Simulation summary

formula	case	functional	remark	result
reaction Al(CH3)3* → Al(CH3)2* + CH3* on Ru(10-15) precovered with 2.4 Me-amd per nm²	1.69 nm² cell, Me-amd: N,N'-dimethylacetamidinate	RPBE//rev-vdW-DF2	the barrier may be far too high, as the path may not begin at the reactant's lowest pose; any barrier to entering the layer is left out	energy of the transition state relative to the gas-phase reactant 1.51 eV
dissociation of adsorbed MoOCl₃ into adsorbed MoCl₃ and O on H-precovered Mo(110) (10.7 H atoms per nm²)	in-plane cell area 1.12 nm²	rev-vdW-DF2	this method missed its lab check on clean surfaces' barriers	energy of the transition state relative to the gas-phase reactant -3.97 eV; energy of the transition state less that on the clean surface, both relative to the gas 0.83 eV
reaction Ni(iPr-amd)2* → Ni(iPr-amd)* + iPr-amd* on Al/Ni-terminated NiAl(110) precovered with 2.4 CH3 per nm²	1.64 nm² cell, iPr-amd: N,N'-diisopropylacetamidinate	RPBE//rev-vdW-DF2	any barrier to entering the layer is left out; only an estimate, as no saddle converged	energy of the transition state relative to the gas-phase reactant 1.90 eV
reaction Rh(C2H4)2(acac)* → Rh(CH3C(O)CHC(CH2)O)(C2H4)2* + H* on Rh(111) precovered with 1.3 acac per nm²	1.57 nm² cell, acac: acetylacetonate	rev-vdW-DF2	this method missed its lab check on clean surfaces' barriers; any barrier to entering the layer is left out	energy of the transition state relative to the gas-phase reactant -1.75 eV